First-principles data

Ag2MnGeSe4 (space group I-42m) by r²SCAN → Hill shear modulus 14.10 GPa, E_Hill 38.89 GPa, elastic modulus C11 64.00 GPa, elastic modulus C12 48.58 GPa, elastic modulus C13 46.86 GPa, elastic modulus C33 70.35 GPa
ordered In0.5Ga0.5Cl3 (space group C2) by PET-OMat-S+D3(BJ) (machine-learned potential) → Hill shear modulus 8.85 GPa, E_Hill 22.67 GPa, Poisson's ratio from the Hill-averaged bulk and shear moduli 0.281
TiPtPb (space group F-43m) by AM05 → Hill shear modulus 47.00 GPa, E_Hill 126.6 GPa, elastic modulus C11 192.1 GPa, elastic modulus C12 111.3 GPa, elastic modulus C44 52.00 GPa
In2PbC (space group P63/mmc) by PET-OMAD-S (machine-learned potential) → Hill shear modulus 25.57 GPa, E_Hill 67.49 GPa, elastic modulus C11 127.3 GPa, elastic modulus C12 46.12 GPa, elastic modulus C13 32.14 GPa, elastic modulus C33 95.61 GPa
FeRuIr4 (space group P2/m) by PET-OMat-S (machine-learned potential) → Hill shear modulus 192.8 GPa, E_Hill 455.2 GPa, Poisson's ratio from the Hill-averaged bulk and shear moduli 0.181, vL (polycrystal) 5.167 km s⁻¹, S-wave velocity of the polycrystalline material 3.225 km s⁻¹, Debye temperature from elastic constants 440.8 K
SrAg4Sn (space group F-43m) by GGA-PBEsol → Hill shear modulus 33.05 GPa, E_Hill 86.70 GPa, elastic modulus C11 110.0 GPa, elastic modulus C12 59.99 GPa, elastic modulus C44 39.84 GPa, Poisson's ratio from the Hill-averaged bulk and shear moduli 0.311
Ag7Au2 (space group I4/mmm) by PET-OMat-S (machine-learned potential) → Hill shear modulus 21.83 GPa, E_Hill 60.89 GPa, elastic modulus C11 130.6 GPa, elastic modulus C12 67.21 GPa, elastic modulus C13 89.54 GPa, elastic modulus C33 113.4 GPa
NiPtSe2 (space group Pnnm) by MACE-MPA-0 (machine-learned potential) (remark: doubtful: it relaxed to a cell whose proportions differ from the given one's by over 8%) → Hill shear modulus 16.91 GPa, E_Hill 46.90 GPa, Poisson's ratio from the Hill-averaged bulk and shear moduli 0.387, vL (polycrystal) 3.127 km s⁻¹, S-wave velocity of the polycrystalline material 1.342 km s⁻¹, Debye temperature from elastic constants 171.6 K
C10H8N2O2Se (space group P-1) by rVV10 → Hill shear modulus 4.33 GPa, E_Hill 11.82 GPa, Poisson's ratio from the Hill-averaged bulk and shear moduli 0.366, directionally averaged hole effective mass (harmonic mean) 2.242 m_0
MgH2 (space group Fm-3m) by PET-OMAD-S (machine-learned potential) → Hill shear modulus 18.02 GPa, E_Hill 49.18 GPa, elastic modulus C11 143.2 GPa, elastic modulus C12 18.95 GPa, elastic modulus C44 5.14 GPa, Poisson's ratio from the Hill-averaged bulk and shear moduli 0.364
Ba2Zn2AsSbF2 (space group P4mm) by GGA-PBEsol → Hill shear modulus 24.48 GPa, E_Hill 63.38 GPa, elastic modulus C11 102.5 GPa, elastic modulus C12 28.11 GPa, elastic modulus C13 36.94 GPa, elastic modulus C33 62.54 GPa
V2WAl (space group P42/mmc) by PET-OMat-S (machine-learned potential) → Hill shear modulus 76.90 GPa, E_Hill 201.7 GPa, elastic modulus C11 306.7 GPa, elastic modulus C12 119.5 GPa, elastic modulus C13 108.5 GPa, elastic modulus C33 315.2 GPa